{"compound": "V15Al", "space_group": "Pm-3m", "method": "r2SCAN+rVV10", "near-Fermi-level density of states (DOS, window half-width ≈ 0.4 eV) [states/eV per atom]": 1.375}
{"compound": "Li2BrI", "space_group": "Cm", "system": "(010) surface, 6.5 Å film", "method": "DFT-PBEsol", "ionisation energy [eV]": 6.51}
{"compound": "Ta2NbW3Mo6", "space_group": "Immm", "system": "(001)-oriented surface, 13.4 Å thick layer", "method": "HSEsol", "work function [eV]": 4.72}
{"compound": "LaNiO2", "space_group": "P4/mmm", "system": "Ag substituting for Ni, 1 in 8", "method": "DFT-r2SCAN", "substitutional energy [eV]": 1.53}